Computed values

LAK with a full core hole on r2SCAN geometries gives an O atom (neighbours Zn at 1.92 Å (which has 4 O), In at 2.07 Å (5 O), In at 2.20 Å (6 O)) in amorphous InGaZnO4 (cooled at 270 K/ps) (defect-free, quenched sample 1, 1 eV broadening, energy scale calibrated to ZnO's measured peak) (remark: such values missed their lab check; a learned potential made the glass) an oxygen K-edge photoabsorption onset (defined by σ reaching 0.25 Mb) of 531.25 eV, a center of mass of the O K-edge XAS spectrum between 528 and 548 eV of 538.34 eV, a position of the 1st of 2 absorption peaks at the O K edge of 533.1 eV and an O K-edge absorption peak energy (2nd of 2 peaks) of 537.7 eV.